crystal	symmetry	case	measured	functional	remark	result
CoPd3Ni4	I4/mmm	-	-	DFT-r2SCAN	-	volume per atom 12 Å³ per atom
Sn2S3Se	P-1	sheet, 1 layer	-	r2SCAN+rVV10	-	calculated smallest valence-to-conduction band gap at the same k-point 1.695 eV
LaYBi	P4/nmm	(100) surface, 6.9 Å film	-	DFT-r2SCAN	-	specific surface energy 1.0 J m⁻²
Ca2SiTe4	Cmmm	-	-	DFT-HSE06	-	calculated energy gap 0.0 eV
Mn5Co6Si	Immm	-	-	DFT-PBEsol	without LO-TO splitting	highest Γ-point phonon frequency 335 cm-1
PtS2	C2/m	-	PtS2 (P-3m1): density 7.85 g/cm³ (300 K)	HSE06+D3	-	cell length a 6.103 angstrom; b lattice parameter 3.524 angstrom; unit-cell edge length c 10.89 angstrom; crystallographic density Dx 7.481 g/cm³; average nearest-neighbour interatomic distance 2.369 angstrom; average distance from S to its 3 nearest neighbors 2.370 angstrom
KAlS2	C2/c	-	-	HSE06+BSE	-	50th-percentile optical transition energy 6.862 eV
LaY3In2 (110) surface	Pmc2_1	14.0 Å film	-	DFT-PBEsol	-	E_vac − EF 3.5 eV
La2Sc2In2O	I4/mmm	neutral In vacancy, 35-atom cell, from the pure elements	-	MACE-MPA-0 (machine-learned potential)	-	E_f 2.1 eV
Nb2Ru2Au	P4/mbm	substitutional Cu on the Au site, 1 in 6	-	DFT-HSE06	-	DOS near EF (about ±0.4 eV) 0.447 states/eV per atom
BaRuIrO6	P312	-	-	MACE-MPA-0 (machine-learned potential)	-	volume per atom 16 Å³ per atom
La2Zr2O5Te2 (101) surface	I4/mmm	8.1 Å film	-	HISS	-	calculated smallest valence-to-conduction band gap at the same k-point 1.904 eV